With PBE, we obtain for a neutral bismuth vacancy defect (Vac_Bi) in a sheet of BiSbSe3 (20 atoms per supercell) a thickness between the outermost atoms of 6.959 Å, an average outward movement of the atoms coordinating the defect site of 0.052 Å and a maximum atomic displacement in the host lattice of 0.269 Å. Calculations on a neutral tellurium-on-tungsten antisite (Te_W) in a sheet of WTe2 (tungsten telluride) (36 atoms per supercell) with PBEsol yield a thickness between the outermost atoms of 4.389 Å, an average outward movement of the atoms coordinating the defect site of 0.254 Å and a maximum atomic displacement in the host lattice of 0.549 Å. Calculations on a neutral gallium-on-tellurium antisite (Ga_Te) (next to 3 Ga) in a sheet of ordered Ga0.5Al0.5Te (supercell of 36 atoms at an in-plane biaxial strain of -0.8%) with PBEsol yield a thickness between the outermost atoms of 5.172 Å, an average outward movement of the atoms coordinating the defect site of 0.102 Å and a maximum atomic displacement in the host lattice of 0.146 Å. With r2SCAN, we obtain for a chlorine atom occupying a sulfur lattice site (Cl_S) in a sheet of SnHfS2Se2 (x_Cl = 12.5%) a thickness between the outermost atoms of 3.184 Å, a mean dopant–neighbour distance over the 3 closest atoms of 2.807 Å and a change in the in-plane area per atom of 1.178 %.